First-principles data

PBEsol run on tetragonal rutile tin(IV) oxide, As(O), q = +3, off-site relaxation to a geometry resembling As_i + neighboring vacancy finished: distance from As to Sn (the 2nd to 3rd nearest Sn among the neighbors of As and of its starting site) = 3.10 Å, stretching force constant between As and Sn (the 2nd to 3rd nearest Sn among the neighbors of As and of its starting site) = 1.7 eV/Å², distance from As to O (the 4th nearest O among the neighbors of As and of its starting site) = 3.66 Å, stretching force constant between As and O (the 4th nearest O among the neighbors of As and of its starting site) = -0.2 eV/Å²